Computed values

ωB97M-V//ωB97X-D3(BJ) run on gas-phase electron-impact dissociative ionization IrHF2 + e⁻ → H⁺ + IrF2 + 2e⁻ (remark: not checked against measurements; unsure, as CCSD(T) disagrees) finished: thermochemical threshold energy at 0 K = 16.07 eV
B2GP-PLYP-D3(BJ)//ωB97X-D3(BJ) run on gas-phase electron-impact dissociative ionization CrOCl2 + e⁻ → O⁺ + CrCl2 + 2e⁻ (remark: not checked against measurements; spin-contaminated) finished: thermochemical threshold energy at 0 K = 18.44 eV
CCSD(T)//ωB97X-D3(BJ) run on gas-phase dissociative ionization e⁻ + AlCpH → AlH⁺ + Cp + 2 e⁻ (remark: not checked against measurements) finished: thermochemical threshold energy at 0 K = 10.37 eV
r2SCAN-D4//ωB97X-D3(BJ) run on dissociative electron attachment to gas-phase W(C6H6)(CO)2 producing W(C6H6)(CO)⁻ and CO (remark: not checked against measurements; a ground state's spin is unsure) finished: thermochemical threshold energy at 0 K = 1.64 eV